compound; case; functional; result
pre-reaction complex of the gas-phase protonolysis ZnCl2 + (CH3)2NNH2 → Zn(CH3N(CH3)NH)Cl + HCl; singlet; ωB97X-D3(BJ); "entropy minus the summed entropies of the isolated reactants, all at 1 bar and 298 K -146.4 J/(mol K); Hirshfeld partial charge summed over the first reactant's atoms -0.22 e"
product complex of the gas-phase ligand exchange Rh(hfac)(CO)2 + SiH(CH3)3 → RhH(CO)2 + Si(CH3)3(OC(CF3)(CHC(CF3)(O))); "singlet; hfac: hexafluoroacetylacetonate"; ωB97X-D3(BJ); "entropy minus the summed entropies of the isolated reactants, all at 1 bar and 298 K -158.4 J/(mol K); internuclear distance R(C–H) of the additional bond between the two reactant fragments 2.19 angstrom; Mayer bond order of the additional C–H bond between the two reactants 0.13; Hirshfeld partial charge summed over the first reactant's atoms -0.10 e"